Calculated properties

Electrons in AgRhGeS4 (space group #74) was studied in r²SCAN + spin-orbit coupling (remark: The undoped crystal's own electrons and holes change the coefficient by 10 μV/K or more up to 10¹⁸ per cm³ at 900 K, and the second set's often at heavier doping and lower temperature too. Those values hang on the gap, and on giving electrons and holes the same relaxation time. r2SCAN usually makes a gap too narrow. HSE06 gives these bands a gap of 1.52 eV), where its Seebeck coefficient S at room temperature and doping concentration 1e+18 cm⁻³ equals -461 μV/K, its Seebeck coefficient S at room temperature and doping concentration 1e+19 cm⁻³ equals -277 μV/K, its Seebeck coefficient S at room temperature and doping concentration 1e+20 cm⁻³ equals -152 μV/K and its Seebeck coefficient S at room temperature and doping concentration 1e+21 cm⁻³ equals -58 μV/K.
Within r²SCAN+U and HSE06, cobalt nickel pyrophosphate (space group #5) is found to have a clamped-ion dielectric permittivity ε(∞) of 3.08, an ionic part of the relative permittivity of 5.89, a refr. index of 1.76, an optical anisotropy Δn of 0.023, a below-gap reflectance of 0.075 and an electronic polarizability of 11.5 Å³ per formula unit.